First-principles data

Formula, System, Functional, Remark, "log10(net TOF / s⁻¹) at 150 °C, without competing reactions", "log10(net TOF / s⁻¹) at 250 °C, without competing reactions", "log10(net TOF / s⁻¹) at 350 °C, without competing reactions", "log10(net TOF / s⁻¹) at 450 °C, without competing reactions"
bare Ru(0001), "reaction OctPO3H2 → C8H18O3P* + H* (by C-H scission; OctPO3H2 = octylphosphonic acid), 1.57 nm² cell, gas at 10 Pa", transition-state theory on rev-vdW-DF2//r2SCAN+rVV10, this method missed its lab check on sticking probabilities; assumes that the H is carried off; crowded by its periodic images; with estimated vibrations, 4.2, 4.2, 4.2, 4.1